Q: What does kinetic Monte Carlo on r2SCAN give for the oxygen adlayer formed by exposing Ru(0001) to 20 langmuirs of O2 at 600 K?
A: The O coverage is 0.39 ML.